Simulation summary

r2SCAN+rVV10 run on layered hexagonal (held flat) AlN with O on 12.5% of the anion sites and compensating vacancies on 4.17% of the cation sites, stress-free, Al46N42O6 cell finished: effective coordination number of Al = 4.7, mean bond length around Al = 1.933 Å, effective coordination number of N = 4.7, mean bond length around N = 1.941 Å, effective coordination number of O = 3.3, mean bond length around O = 1.864 Å
r2SCAN+rVV10 run on zb-Al0.75Sc0.25N:In with In on 2.08% of cation sites, stress-free, one quasi-random Al35Sc12InN48 cell finished: effective coordination number of Al = 4.0, mean bond length around Al = 1.908 Å, effective coordination number of Sc = 4.0, mean bond length around Sc = 2.065 Å, effective coordination number of In = 4.0, mean bond length around In = 2.117 Å